First-principles data

In3Se4 in R-3m, Al substituting for In (3-fold site), 1 in 12 by LDA → electronic density of states near the Fermi level (within about 0.4 eV) 0.177 states/eV per atom
Bi2 Mg1 Te4 in No. 166 by DSH → theoretical largest eigenvalue gap in the neighborhood of the Fermi level 1.116 eV, theoretical HOMO-LUMO energy gap ΔE$_{HL}$ 1.116 eV
Ba1 Pd1 Zn2 in No. 63 by SevenNet-0 (machine-learned potential) (remark: doubtful: it relaxed to a cell whose proportions differ from the given one's by over 8%; without LO-TO splitting) → ω$_{max}$(Γ) 166 cm-1
Mn5 Nb6 Ru1 in No. 71, neutral Nb monovacancy (V$_\text{Nb}$) (next to 7 Mn, 6 Nb and 1 Ru), supercell size: 24 atoms by HSE06 → electronic density of states near the Fermi level (within about 0.4 eV) 0.316 states/eV per atom
Au1 Ba4 Pd1 in No. 15 by SevenNet-l3i5 (machine-learned potential) → shear modulus (VRH average) 9.41 GPa, isotropic Young's modulus in the Voigt–Reuss–Hill (VRH) scheme 25.97 GPa, VRH Poisson's ratio 0.380, polycrystalline P-wave velocity 3.169 km/s, isotropic aggregate V$_{S}$ 1.394 km/s, Debye temperature Θ$_{D}$ from the average sound velocity 128.3 K
Au1 Fr1 Se1 in No. 63, neutral Au self-interstitial (Au$_\text{i}$), 24 atoms per supercell, pure elements as reference by PBEsol → E$_{f}$ 1.55 eV
Al6 As3 Ga1 P4 in No. 160, neutral Al-on-As antisite defect (Al$_\text{As}$) (site 1 of 3), supercell size: 42 atoms by r²SCAN → mean outward relaxation of the nearest neighbours around the defect 0.088 angstrom, largest host-atom relaxation distance 0.186 angstrom
Co3 Fe2 in No. 166 by r²SCAN (remark: not the ground state; doubtful: it includes the strain energy of another functional's geometry) → heat of formation 0.05 eV per atom
Al1 As3 Ga2 in No. 146, neutral As monovacancy (V$_\text{As}$) (site 3 of 4), 48 atoms per supercell, pure elements as reference by SevenNet-l3i5+D3(BJ) (machine-learned potential) → E$_{f}$ 2.73 eV
O6 Sr1 Ta2 in No. 162, (10-11) surface plane, slab thickness = 10.4 Å by HSE06 → theoretical energy gap 5.99 eV; vs experimental value: bulk O6 Sr1 Ta2 (phase not stated): band gap = 4.4 eV (powder)
CaZrIr2 in P4/mmm, neutral Ca-on-Zr antisite, 32-atom cell by r²SCAN → mean outward relaxation of the nearest neighbours around the defect 0.090 angstrom, largest host-atom relaxation distance 0.091 angstrom
Cd1 Na2 O4 Ti1 in No. 82, O-site P (P$_\text{O}$), 1 of 16 replaced by PBEsol → total magnetic moment per cell 1 Bohr magnetons, highest spin moment of any atom 0.454 Bohr magnetons
cubic perovskite SrTiO$_{3}$, O-site Se (Se$_\text{O}$), 1 of 24 replaced by r²SCAN (remark: doubtful: the cell's symmetry or starting geometry may have kept it from a lower structure) → theoretical largest eigenvalue gap in the neighborhood of the Fermi level 1.576 eV, theoretical HOMO-LUMO energy gap ΔE$_{HL}$ 1.576 eV; vs experimental value: undoped SrTiO3 (cubic perovskite, Pm-3m): band gap = 3.2 eV
Ca4RhAu3 in R-3m, (10-10) surface, 5.7 Å film by r²SCAN (remark: doubtful) → electronic density of states near the Fermi level (within about 0.2 eV) 0.424 states/eV per atom
ordered In$_{0.5}$Al$_{0.5}$Sb in No. 115, neutral In monovacancy (V$_\text{In}$), supercell size: 32 atoms by PBEsol (remark: doubtful) → total magnetic moment per cell 0.012 Bohr magnetons, highest spin moment of any atom 0.000 Bohr magnetons
V4W in R-3m, (11-20) surface, 8.5 Å film by PET-OMat-S (machine-learned potential) → surface energy σ 2.52 J/m^2
Cs2 H6 Si1 in No. 164, (11-20) surface plane, slab thickness = 8.6 Å by HSE06 → surface energy σ 0.29 J/m^2
laitakarite (Bi$_{4}$Se$_{3}$), Se-site Te (Te$_\text{Se}$) (3-fold site), 1 of 12 replaced by SCAN+rVV10 → substitution energy 0.25 eV
In2 Sn1 in No. 12, (100) surface plane, slab thickness = 10.0 Å by SevenNet-0 (machine-learned potential) → surface energy σ 0.25 J/m^2
alpha-WB in I41/amd by r2SCAN+SOC (remark: doubtful: it includes the strain energy of another functional's geometry) → heat of formation -0.36 eV per atom; vs experimental value: formation enthalpy = -63 kJ/mol, or -0.326 eV/atom (α, tetragonal Bg α-MoB-type, 298 K)
Ba2 Fe1 O6 Ta1 in No. 123, neutral Fe-on-Ba antisite defect (Fe$_\text{Ba}$), 30 atoms per supercell, pure elements as reference by AM05 (remark: not the ground state; doubtful: it includes the strain energy of another functional's geometry) → E$_{f}$ 6.39 eV
Mg1 Ni1 Pd1 Sc1 in No. 216, neutral Pd-on-Ni antisite defect (Pd$_\text{Ni}$), supercell size: 32 atoms by r2SCAN+rVV10 → electronic density of states near the Fermi level (within about 0.4 eV) 0.579 states/eV per atom
Ta$_{2}$AlC MAX phase in No. 194, Ta-site Sb (Sb$_\text{Ta}$), 1 of 16 replaced by HSE06 → substitution energy 5.51 eV
Ga1 Ni1 Pt1 Sc1 in No. 187, (11-20) surface plane, slab thickness = 10.4 Å by HSE06 → work function φ 4.21 eV
Rh3 Ru1 in No. 221, neutral Rh monovacancy (V$_\text{Rh}$), supercell size: 32 atoms by HSE06 → electronic density of states near the Fermi level (within about 0.4 eV) 0.942 states/eV per atom
Ga1 In1 Pd4 Sc1 Zn1 in No. 71 by r²SCAN → average distance between In and its 8 nearest neighbours 2.777 angstrom
Mg5 Zn1 in No. 187 by r2SCAN+D3(BJ) (remark: doubtful: it includes the strain energy of another functional's geometry) → heat of formation 0.01 eV per atom
Br6 Hg2 Na1 Rb1 in No. 148, (11-20) surface plane, slab thickness = 10.7 Å by HSE06 → theoretical minimum vertical band gap 3.797 eV
Al5P2As3 in C2, (100) surface, 13.3 Å film by HISS+SOC → theoretical energy gap 1.03 eV
Cu2 In1 Pd1 in No. 123, Cu-site Fe (Fe$_\text{Cu}$), 1 of 16 replaced by r²SCAN → substitution energy 0.61 eV
Hf1 In6 Ti5 in No. 71 by MVS → theoretical energy gap 0.00 eV
Mg1 Pd4 Sn2 Y1 in No. 166, (10-10) surface plane, slab thickness = 6.7 Å by HISS (remark: doubtful: it includes the strain energy of another functional's geometry) → surface energy σ 1.30 J/m^2